crystal  symmetry  functional  result
In2O3  P-421c  PBEsol  highest zone-center phonon frequency of the computed cell 655.4 1/cm
CsNaLiLaI6  R3  r2SCAN  highest zone-center phonon frequency of the computed cell 177.3 1/cm; E_mix (ref. CsNa2LaI6 and CsLi2LaI6, both R3) -1.237 meV/atom
La3LuSe4F4  Imm2  HSE06  highest zone-center phonon frequency of the computed cell 420.9 1/cm; E_mix (ref. LuSeF and LaSeF, both Cmcm) 21.98 meV/atom
MgZn3Ge4As8  P1  HSE06  highest zone-center phonon frequency of the computed cell 313.9 1/cm; E_mix (ref. ZnGeAs2 and MgGeAs2, both Pna21) 5.350 meV/atom
AsTeCl  C2/m  optB88-vdW  highest zone-center phonon frequency of the computed cell 230.1 1/cm
Sc3IrPt2  C2/m  r2SCAN  highest zone-center phonon frequency of the computed cell 309.1 1/cm
NiPtCu2  C2/m  EAM (force field)  highest zone-center phonon frequency of the computed cell 283.6 1/cm
MgCd5Te6  Pm  r2SCAN  highest zone-center phonon frequency of the computed cell 250.1 1/cm; E_mix (ref. MgTe and CdTe, both R3m) 1.033 meV/atom